Computed values

When a manganese dopant on an iron site in L21 AlFe2Ta (sublattice concentration 1/16) is calculated with revTPSS (remark: doubtful), the cell spin magnetic moment is 0.337 μB and the maximum site-projected spin moment is 0.194 μB. We ran PBE+D3 on a neutral interstitial hydrogen atom in trigonal Se (No. 152) (27-atom supercell) (remark: doubtful) and found that its cell spin magnetic moment is 0.333 μB and its maximum site-projected spin moment is 0.140 μB. We ran DFT (r2SCAN) on C substituting for N (site 8 of 8) in SnGeSiN4 (Pm) (12.5% C) and found that its cell spin magnetic moment is 1 μB and its maximum site-projected spin moment is 0.445 μB. We ran DFT-PBE on a selenium dopant on a nitrogen site in willemite-II Si3N4 (No. 220) (sublattice concentration 1/16) (remark: doubtful) and found that its cell spin magnetic moment is 0.481 μB and its maximum site-projected spin moment is 0.024 μB. We ran revPBE on a neutral silicon interstitial in GeSi15 (No. 156) (48-atom supercell) (remark: doubtful) and found that its cell spin magnetic moment is 0.220 μB and its maximum site-projected spin moment is 0.030 μB. We ran DFT-PBE on a tellurium dopant on a chlorine site (next to 3 Ca and 3 Sr) in Ca2SrBaN2Cl2 (No. 160) (sublattice concentration 1/8) and found that its cell spin magnetic moment is 1 μB and its maximum site-projected spin moment is 0.169 μB. When Nb substituting for Hf in HfSiO4 (I41/amd) (25% Nb) is calculated with DFT-PBEsol, the cell spin magnetic moment is 1 μB and the maximum site-projected spin moment is 0.531 μB. We ran DFT-PBE on a neutral aluminum-on-phosphorus antisite defect (site 1 of 2) in Al2Ga2P3As (No. 25) (32-atom supercell) (remark: doubtful) and found that its cell spin magnetic moment is 0.243 μB and its maximum site-projected spin moment is 0.020 μB. We ran PBE+D3(BJ) on a neutral sulfur vacancy (site 1 of 3) in SnHf2S6 (No. 164) (36-atom supercell) (remark: doubtful: the moment doesn't fit the electron count, so bands are partly filled on this k-mesh) and found that its cell spin magnetic moment is 1.203 μB and its maximum site-projected spin moment is 0.127 μB. We ran DFT-PBE on a lanthanum dopant on a cerium site in ceria (CeO2) (No. 225) (sublattice concentration 1/8) (remark: doubtful) and found that its cell spin magnetic moment is 0.332 μB and its maximum site-projected spin moment is 0.021 μB. We ran DFT (LDA) on a neutral cadmium-on-manganese antisite defect in MnCdO2 (No. 12) (32-atom supercell) and found that its cell spin magnetic moment is 4.981 μB and its maximum site-projected spin moment is 4.607 μB. We ran DFT-PBEsol on a neutral Hf vacancy in HfZrO4 (P-421m) (24-atom cell) (remark: doubtful) and found that its cell spin magnetic moment is 4 μB and its maximum site-projected spin moment is 0.797 μB.